Computed values

* Ga₂O₃ in the amorphous phase, Ga atom (neighbours O at 1.86, 1.88 and 1.88 Å; nearest metal Ga at 3.08 Å; 1.76 Å from the defect) with the most spin in its sphere at an O vacancy (charge +1; the missing O was bonded to 4 Ga; nearest metals Ga at 1.8 Å, Ga at 2.2 Å, Ga at 2.2 Å, Ga at 2.3 Å and Ga at 3.4 Å): r2SCAN meta-GGA (remark: not checked against measurements; a learned potential made the glass; this method's Ga and In couplings were 30 to 70% too small in two measured radicals; the isotropic part lacks core polarization; this form is never the stable one in HSE06) isotropic ⁶⁹Ga hyperfine coupling 2973 MHz, principal ⁶⁹Ga hyperfine value (smallest in size) 2892 MHz, principal ⁶⁹Ga hyperfine value (middle in size) 2894 MHz, principal ⁶⁹Ga hyperfine value (largest in size) 3132 MHz
* amorphous In-Ga-Zn-O (In:Ga:Zn = 1:3:2), Ga atom (neighbours O at 1.83, 1.85, 1.86 and 1.90 Å; nearest metal Zn at 2.90 Å; 4.49 Å from the defect) at an O vacancy (charge +1; the missing O was bonded to 2 In, 1 Ga and 1 Zn; nearest metals In at 2.1 Å, Zn at 2.2 Å, In at 2.4 Å, Ga at 3.0 Å and Zn at 3.1 Å): LAK on r2SCAN geometries (remark: not checked against measurements; a learned potential made the glass; the isotropic part lacks core polarization; this form is never the stable one in HSE06) isotropic ⁶⁹Ga hyperfine coupling 94.0 MHz, principal ⁶⁹Ga hyperfine value (smallest in size) 91.0 MHz, principal ⁶⁹Ga hyperfine value (middle in size) 91.0 MHz, principal ⁶⁹Ga hyperfine value (largest in size) 101 MHz
* amorphous In-Ga mixed oxide with a molar In-to-Ga ratio of 1:5, Ga atom (neighbours O at 1.85, 1.85, 1.86 and 1.93 Å; nearest metal Ga at 3.05 Å; 4.61 Å from the defect) at an O vacancy (charge +1; the missing O was bonded to 1 In and 2 Ga; nearest metals Ga at 1.8 Å, Ga at 2.0 Å, In at 2.1 Å, Ga at 3.6 Å and Ga at 3.6 Å): LAK on r2SCAN geometries (remark: not checked against measurements; a learned potential made the glass; the isotropic part lacks core polarization; this form is never the stable one in HSE06) isotropic ⁶⁹Ga hyperfine coupling 53.6 MHz, principal ⁶⁹Ga hyperfine value (smallest in size) 50.7 MHz, principal ⁶⁹Ga hyperfine value (middle in size) 51.1 MHz, principal ⁶⁹Ga hyperfine value (largest in size) 59.1 MHz
* amorphous In-Ga-Zn oxide (In:Ga:Zn = 1:3:6), Ga atom (neighbours O at 1.86, 1.87 and 1.93 Å; nearest metal Zn at 3.03 Å; 1.75 Å from the defect) with the most spin in its sphere at an O vacancy (charge +1; the missing O was bonded to 2 Ga and 1 Zn; nearest metals Ga at 1.7 Å, Zn at 2.6 Å, Zn at 3.1 Å, Ga at 3.2 Å and Zn at 3.5 Å): HSE06 on r2SCAN geometries (remark: not checked against measurements; a learned potential made the glass; this method's Ga and In couplings were 30 to 70% too small in two measured radicals; the isotropic part lacks core polarization; this form is never the stable one in HSE06) isotropic ⁶⁹Ga hyperfine coupling 3423 MHz, principal ⁶⁹Ga hyperfine value (smallest in size) 3344 MHz, principal ⁶⁹Ga hyperfine value (middle in size) 3345 MHz, principal ⁶⁹Ga hyperfine value (largest in size) 3582 MHz
* amorphous In-Ga mixed oxide with a molar In-to-Ga ratio of 1:2, Ga atom (neighbours O at 1.87, 1.88, 1.90, 1.96 and 2.12 Å; nearest metal Ga at 2.93 Å; 2.51 Å from the defect) at interstitial H (charge 0; as H on metal; nearest metals Ga at 2.1 Å, Ga at 2.5 Å, In at 2.5 Å, Ga at 2.6 Å and Ga at 3.1 Å): HSE06 on r2SCAN geometries (remark: a learned potential made the glass; this method's Ga and In couplings were 30 to 70% too small in two measured radicals; the isotropic part lacks core polarization; this form is never the stable one in HSE06) isotropic ⁶⁹Ga hyperfine coupling -34.4 MHz, principal ⁶⁹Ga hyperfine value (smallest in size) -33.1 MHz, principal ⁶⁹Ga hyperfine value (middle in size) -34.7 MHz, principal ⁶⁹Ga hyperfine value (largest in size) -35.3 MHz
* amorphous In-Ga-Zn-O (In:Ga:Zn = 1:2:1), Ga atom (neighbours O at 1.79, 1.81 and 1.86 Å; nearest metal Ga at 2.78 Å; 1.91 Å from the defect) at an O vacancy (charge +1; the missing O was bonded to 2 Ga and 1 Zn; nearest metals Ga at 1.9 Å, Zn at 1.9 Å, Ga at 1.9 Å, Ga at 3.1 Å and Ga at 3.3 Å): HSE06 on r2SCAN geometries (remark: not checked against measurements; a learned potential made the glass; the structure isn't a minimum in HSE06; this method's Ga and In couplings were 30 to 70% too small in two measured radicals; the isotropic part lacks core polarization; this form is never the stable one in HSE06) isotropic ⁶⁹Ga hyperfine coupling 476 MHz, principal ⁶⁹Ga hyperfine value (smallest in size) 440 MHz, principal ⁶⁹Ga hyperfine value (middle in size) 443 MHz, principal ⁶⁹Ga hyperfine value (largest in size) 543 MHz
* amorphous Ga-Zn mixed oxide with a molar Ga-to-Zn ratio of 1:1, Ga atom (neighbours O at 1.82, 1.88 and 1.89 Å; nearest metal Zn at 3.16 Å; 1.81 Å from the defect) with the most spin in its sphere at an O vacancy (charge +1; the missing O was bonded to 2 Ga and 1 Zn; nearest metals Ga at 1.8 Å, Zn at 2.1 Å, Ga at 2.6 Å, Zn at 3.2 Å and Ga at 3.5 Å): LAK on r2SCAN geometries (remark: not checked against measurements; a learned potential made the glass; the isotropic part lacks core polarization; this form is never the stable one in HSE06) isotropic ⁶⁹Ga hyperfine coupling 2333 MHz, principal ⁶⁹Ga hyperfine value (smallest in size) 2256 MHz, principal ⁶⁹Ga hyperfine value (middle in size) 2256 MHz, principal ⁶⁹Ga hyperfine value (largest in size) 2487 MHz
* amorphous In-Ga-Zn-O (In:Ga:Zn = 2:3:1), Ga atom (neighbours O at 1.86, 1.91, 1.93 and 2.16 Å; nearest metal Ga at 2.96 Å; 1.78 Å from the defect) with the most spin in its sphere at an O vacancy (charge +1; the missing O was bonded to 1 In, 2 Ga and 1 Zn; nearest metals Ga at 1.8 Å, Ga at 2.3 Å, In at 2.3 Å, Zn at 2.8 Å and Ga at 3.4 Å): HSE06 on r2SCAN geometries (remark: not checked against measurements; a learned potential made the glass; this method's Ga and In couplings were 30 to 70% too small in two measured radicals; the isotropic part lacks core polarization; this form is never the stable one in HSE06) isotropic ⁶⁹Ga hyperfine coupling 1603 MHz, principal ⁶⁹Ga hyperfine value (smallest in size) 1541 MHz, principal ⁶⁹Ga hyperfine value (middle in size) 1542 MHz, principal ⁶⁹Ga hyperfine value (largest in size) 1726 MHz
* amorphous Ga-Zn oxide (Ga:Zn = 2:1), Ga atom (neighbours O at 1.82, 1.82, 1.89 and 2.02 Å; nearest metal Zn at 2.84 Å; 4.64 Å from the defect) at an O vacancy holding one H (charge 0; as H on metal; the missing O was bonded to 2 Ga and 1 Zn; nearest metals Ga at 1.8 Å, Ga at 2.1 Å, Zn at 2.4 Å, Ga at 3.6 Å and Ga at 3.6 Å): r2SCAN meta-GGA (remark: not checked against measurements; a learned potential made the glass; it may ionize in a larger cell; this method's Ga and In couplings were 30 to 70% too small in two measured radicals; the isotropic part lacks core polarization; this form is never the stable one in HSE06) isotropic ⁶⁹Ga hyperfine coupling 207 MHz, principal ⁶⁹Ga hyperfine value (smallest in size) 203 MHz, principal ⁶⁹Ga hyperfine value (middle in size) 204 MHz, principal ⁶⁹Ga hyperfine value (largest in size) 213 MHz
* amorphous InGaZnO₄ quenched at 270 K/ps, Ga atom (neighbours O at 1.86, 1.87, 1.88 and 1.89 Å; nearest metal Ga at 3.10 Å; 4.35 Å from the defect) at an O vacancy holding one H (charge 0; as H on metal; the missing O was bonded to 2 In and 1 Ga; nearest metals In at 2.0 Å, Zn at 2.2 Å, Zn at 2.6 Å, Zn at 2.7 Å and Ga at 2.9 Å): HSE06 on r2SCAN geometries (remark: not checked against measurements; a learned potential made the glass; it may ionize in a larger cell; this method's Ga and In couplings were 30 to 70% too small in two measured radicals; the isotropic part lacks core polarization) isotropic ⁶⁹Ga hyperfine coupling 43.9 MHz, principal ⁶⁹Ga hyperfine value (smallest in size) 42.5 MHz, principal ⁶⁹Ga hyperfine value (middle in size) 42.8 MHz, principal ⁶⁹Ga hyperfine value (largest in size) 46.2 MHz
* amorphous In-Ga-Zn-O (In:Ga:Zn = 3:1:1), Ga atom (neighbours O at 1.86, 1.87, 1.88 and 1.89 Å; nearest metal Ga at 2.98 Å; 3.97 Å from the defect) at an O vacancy holding one H (charge 0; as H on metal; the missing O was bonded to 2 In, 1 Ga and 1 Zn; nearest metals In at 2.0 Å, In at 2.1 Å, In at 2.5 Å, Zn at 2.6 Å and Ga at 3.2 Å): LAK on r2SCAN geometries (remark: not checked against measurements; a learned potential made the glass; the isotropic part lacks core polarization; this form is never the stable one in HSE06) isotropic ⁶⁹Ga hyperfine coupling 45.6 MHz, principal ⁶⁹Ga hyperfine value (smallest in size) 41.9 MHz, principal ⁶⁹Ga hyperfine value (middle in size) 42.1 MHz, principal ⁶⁹Ga hyperfine value (largest in size) 52.7 MHz
* amorphous In-Ga-Zn-O (In:Ga:Zn = 3:2:1), Ga atom (neighbours O at 1.83, 1.83, 1.86 and 1.93 Å; nearest metal In at 2.95 Å; 4.88 Å from the defect) at an O vacancy (charge +1; the missing O was bonded to 1 In, 1 Ga and 1 Zn; nearest metals In at 2.2 Å, Ga at 2.5 Å, Zn at 2.6 Å, Zn at 2.7 Å and In at 3.4 Å): HSE06 on r2SCAN geometries (remark: not checked against measurements; a learned potential made the glass; it may ionize in a larger cell; this method's Ga and In couplings were 30 to 70% too small in two measured radicals; the isotropic part lacks core polarization; this form is never the stable one in HSE06) isotropic ⁶⁹Ga hyperfine coupling 156 MHz, principal ⁶⁹Ga hyperfine value (smallest in size) 153 MHz, principal ⁶⁹Ga hyperfine value (middle in size) 153 MHz, principal ⁶⁹Ga hyperfine value (largest in size) 162 MHz
* amorphous Ga-Zn mixed oxide with a molar Ga-to-Zn ratio of 5:1, Ga atom (neighbours O at 1.82, 1.90 and 1.93 Å; H at 2.03 Å; nearest metal Ga at 2.87 Å; 1.67 Å from the defect) at an O vacancy holding one H (charge 0; as H on metal; the missing O was bonded to 3 Ga; nearest metals Ga at 1.3 Å, Ga at 1.7 Å, Ga at 2.8 Å, Ga at 3.3 Å and Ga at 3.5 Å): HSE06 on r2SCAN geometries (remark: not checked against measurements; a learned potential made the glass; this method's Ga and In couplings were 30 to 70% too small in two measured radicals; the isotropic part lacks core polarization; this form is never the stable one in HSE06) isotropic ⁶⁹Ga hyperfine coupling 612 MHz, principal ⁶⁹Ga hyperfine value (smallest in size) 577 MHz, principal ⁶⁹Ga hyperfine value (middle in size) 582 MHz, principal ⁶⁹Ga hyperfine value (largest in size) 678 MHz
* amorphous In-Ga oxide (In:Ga = 1:1), Ga atom (neighbours O at 1.86, 1.87, 1.90, 1.94 and 2.22 Å; nearest metal Ga at 3.15 Å; 4.26 Å from the defect) at an O vacancy holding one H (charge 0; as H on metal; the missing O was bonded to 3 In; nearest metals In at 1.9 Å, In at 2.1 Å, Ga at 3.2 Å, In at 3.3 Å and In at 3.5 Å): r2SCAN meta-GGA (remark: not checked against measurements; a learned potential made the glass; it may ionize in a larger cell; this method's Ga and In couplings were 30 to 70% too small in two measured radicals; the isotropic part lacks core polarization; this form is never the stable one in HSE06) isotropic ⁶⁹Ga hyperfine coupling 105 MHz, principal ⁶⁹Ga hyperfine value (smallest in size) 101 MHz, principal ⁶⁹Ga hyperfine value (middle in size) 102 MHz, principal ⁶⁹Ga hyperfine value (largest in size) 113 MHz
* amorphous Ga-Zn mixed oxide with a molar Ga-to-Zn ratio of 1:5, Ga atom (neighbours O at 1.80, 1.81 and 1.87 Å; nearest metal Ga at 2.67 Å; 1.4 Å from the defect) at an O vacancy (charge +1; the missing O was bonded to 2 Ga and 1 Zn; nearest metals Ga at 1.4 Å, Ga at 1.7 Å, Zn at 2.6 Å, Zn at 3.1 Å and Zn at 3.2 Å): LAK on r2SCAN geometries (remark: not checked against measurements; a learned potential made the glass; the structure isn't a minimum in HSE06; the isotropic part lacks core polarization; this form is never the stable one in HSE06) isotropic ⁶⁹Ga hyperfine coupling 632 MHz, principal ⁶⁹Ga hyperfine value (smallest in size) 568 MHz, principal ⁶⁹Ga hyperfine value (middle in size) 573 MHz, principal ⁶⁹Ga hyperfine value (largest in size) 756 MHz
* amorphous In-Ga-Zn-O (In:Ga:Zn = 5:1:6), Ga atom (neighbours O at 1.84, 1.85, 1.86 and 1.87 Å; nearest metal Zn at 2.96 Å; 4.48 Å from the defect) at an O vacancy holding two H (charge +1; as one H on metal and a hydroxyl; the missing O was bonded to 2 In and 1 Ga; nearest metals Ga at 1.9 Å, In at 2.4 Å, In at 2.5 Å, Zn at 3.2 Å and Zn at 3.7 Å): LAK on r2SCAN geometries (remark: not checked against measurements; a learned potential made the glass; the isotropic part lacks core polarization; this form is never the stable one in HSE06) isotropic ⁶⁹Ga hyperfine coupling 73.0 MHz, principal ⁶⁹Ga hyperfine value (smallest in size) 69.2 MHz, principal ⁶⁹Ga hyperfine value (middle in size) 69.6 MHz, principal ⁶⁹Ga hyperfine value (largest in size) 80.2 MHz
* amorphous In-Ga-Zn-O (In:Ga:Zn = 1:4:1), Ga atom (neighbours O at 1.85, 1.88, 1.89 and 1.96 Å; nearest metal Ga at 2.93 Å; 5.03 Å from the defect) at an O vacancy holding two H (charge +1; as H2; the missing O was bonded to 3 Ga; nearest metals Ga at 1.9 Å, Ga at 2.4 Å, Ga at 2.8 Å, Ga at 3.0 Å and Ga at 3.2 Å): LAK on r2SCAN geometries (remark: not checked against measurements; a learned potential made the glass; the isotropic part lacks core polarization; this form is never the stable one in HSE06) isotropic ⁶⁹Ga hyperfine coupling 52.8 MHz, principal ⁶⁹Ga hyperfine value (smallest in size) 51.3 MHz, principal ⁶⁹Ga hyperfine value (middle in size) 51.4 MHz, principal ⁶⁹Ga hyperfine value (largest in size) 55.8 MHz
* amorphous Ga-Zn oxide (Ga:Zn = 1:2), Ga atom (neighbours O at 1.83, 1.85, 1.87 and 1.87 Å; nearest metal Zn at 2.82 Å; 4.46 Å from the defect) at an O vacancy (charge +1; the missing O was bonded to 1 Ga and 3 Zn; nearest metals Ga at 1.6 Å, Zn at 2.0 Å, Zn at 2.2 Å, Zn at 2.3 Å and Zn at 3.2 Å): HSE06 on r2SCAN geometries (remark: not checked against measurements; a learned potential made the glass; this method's Ga and In couplings were 30 to 70% too small in two measured radicals; the isotropic part lacks core polarization; this form is never the stable one in HSE06) isotropic ⁶⁹Ga hyperfine coupling 69.0 MHz, principal ⁶⁹Ga hyperfine value (smallest in size) 65.9 MHz, principal ⁶⁹Ga hyperfine value (middle in size) 66.0 MHz, principal ⁶⁹Ga hyperfine value (largest in size) 75.1 MHz